With DFT-r2SCAN, we obtain for the Cr-Pd-Al compound CrPd9Al2 (P4/mmm) a calculated band gap of 0.00 eV.
Calculations on Mg8Bi (I4/mmm) with DFT-r2SCAN yield an energy of formation of -0.03 eV per atom.
Calculations on NbMn2Al5 (I4/mmm) with DFT-r2SCAN yield a field gradient Vzz (Nb) of -2.67 ×10²¹ V/m², a field gradient's asymmetry (Nb) of 0.00, a quadrupole coupling size (Nb) of 20.6 MHz, a highest NQR line (Nb) of 3.44 MHz, a field gradient Vzz (Mn) of 4.12 ×10²¹ V/m² and a field gradient's asymmetry (Mn) of 0.00.
With DFT-r2SCAN, we obtain for the La-Mg-Pd compound LaMg3Pd (P21/m) a volume of 23.9 Å³ per atom.
With r2SCAN+U, we obtain for CrLaGeO5 (Pbam) a mean Bader basin volume (La) of 17.4 Å³, a mean Bader basin volume (Cr) of 7.6 Å³, a mean Bader basin volume (Ge) of 7.3 Å³ and a mean Bader basin volume (O) of 12.7 Å³.
With DFT-r2SCAN, we obtain for Al3Ir2NiTiZr2 (Amm2) a mean Bader charge (Zr) of 1.61 e, a mean Bader charge (Ti) of 1.48 e, a mean Bader charge (Ni) of -3.01 e, a mean Bader charge (Ir) of -2.89 e and a mean Bader charge (Al) of 1.36 e.
Calculations on In3AlAs4 (P-43m) with r2SCAN+rVV10 yield a bulk over shear modulus of 2.03, a longitudinal sound speed of 4.51 km/s, a transverse sound speed of 2.46 km/s, a mean sound speed of 2.75 km/s, a Debye temperature of 274 K and a minimum lattice thermal conductivity of 0.59 W/(m K).
With DFT-r2SCAN, we obtain for calcium palladium fluoride (CaPd3F9) (Cc) an electrons per atom (filled shells, Pd 4d) of 8.2, a band centre from the valence band top (filled shells, Pd 4d) of -2.01 eV, an electrons per atom (filled shells, F 2p) of 5.6 and a band centre from the valence band top (filled shells, F 2p) of -4.08 eV.
With r2SCAN+rVV10, we obtain for the 119Sn Mössbauer spectrum of yttrium gold tin selenide (YAuSnSe3) (Pnma) an isomer shift against CaSnO3 or SnO2 (Sn) of 3.18 mm/s, a quadrupole splitting (Sn) of -1.09 mm/s, a field gradient Vzz (Sn) of 12.3 ×10²¹ V/m² and a field gradient's asymmetry (Sn) of 0.63.
With r2SCAN+rVV10, we obtain for yttrium platinum telluride (Y6PtTe2) (P-62m) an electrons per atom (filled shells, Te 5p) of 4.4 and a band centre from the Fermi level (filled shells, Te 5p) of -4.42 eV.
Calculations on yttrium rhodium germanide (YRh4Ge2) (Pnma) with DFT-r2SCAN yield a mean Bader charge (Y) of 1.75 e, a mean Bader charge (Rh) of -0.58 e and a mean Bader charge (Ge) of 0.28 e.
Calculations on the In-Sn-Bi compound InSnBi (R3m) with r2SCAN+rVV10 yield an elastic constant (C11) of 50.6 GPa, an elastic constant (C12) of 25.7 GPa, an elastic constant (C13) of 22.7 GPa, an elastic constant (C33) of 53.4 GPa, an elastic constant (C44) of 18.5 GPa and an elastic constant (C14) of 4.8 GPa.
Calculations on AgSbS2 (P2/c) with r2SCAN shifted to the HSE06 gap yield a refractive index at long wavelengths of 3.44, an electronic permittivity of 11.8, a refractive index at 589 nm of 3.98, a birefringence at long wavelengths of 0.555, a birefringence at 589 nm of 1.068 and an onset of direct absorption at 1 per μm of 1.35 eV. In the lab, AgSbS2 (miargyrite, C2/c) shows a size of the birefringence of 0.45 (at 589 nm).
With DFT-r2SCAN, we obtain for cobalt nickel silicide (Co2NiSi2) (Pmma) a site moments (Ni) of 0.07 μB.
With DFT-r2SCAN, we obtain for the Mg-Cu-Zn compound MgCu2Zn2 (R-3m) a reflectance (450 nm) of 61 %, a reflectance (550 nm) of 59 %, a reflectance (633 nm) of 53 % and a reflectance (650 nm) of 53 %.
With DFT-r2SCAN, we obtain for the Ba-Zn compound Ba3Zn4 (Cmcm) a bulk modulus of 22 GPa.